Task: estimate the r2SCAN result for an O atom (neighbours Ga at 1.76 Å (which has 4 O), Zn at 1.96 Å (3 O), Zn at 1.97 Å (3 O); 2.61 Å from the defect) at an O vacancy holding two H (charge 0; as two H on metals; the missing O was bonded to 1 In and 3 Zn; nearest metals Zn at 1.9 Å, In at 2.0 Å, Zn at 2.1 Å, Zn at 2.9 Å and Zn at 3.1 Å) in reduced-density amorphous InGaZnO4 (ρ = 4.75 g cm⁻³) (remark: not checked against measurements; a learned potential made the glass; with the core hole its sign may differ).
Answer: initial-state O 1s core-level binding energy shift relative to the O average in the defect-free film -0.61 eV and defect-induced initial-state shift in the O 1s binding energy of the same atom -0.48 eV

Task: estimate the r2SCAN result for an O atom (bonded to 2 In and 2 Zn; to 2 In and 1 Zn without the defect; 2.57 Å from the defect) at interstitial H (charge -1; as H on metal; nearest metals In at 1.9 Å, Zn at 1.9 Å, Zn at 3.0 Å, In at 3.1 Å and In at 3.3 Å) in In-Ga-Zn oxide (amorphous, 5:1:6 metal atomic ratio) (remark: not checked against measurements; a learned potential made the glass; usually not the lowest form at this charge; without the cell's charged background, about 0.2 eV higher per unit of positive charge; with the core hole its sign may differ).
Answer: initial-state O 1s core-level binding energy shift relative to the O average in the defect-free film -0.68 eV and defect-induced initial-state shift in the O 1s binding energy of the same atom 0.02 eV